First-principles data

Formula & Symmetry & Method & Computed energy band gap [eV] \\
\hline
Zr3GeO8 & I-42m & HSE06 hybrid DFT & 5.77 \\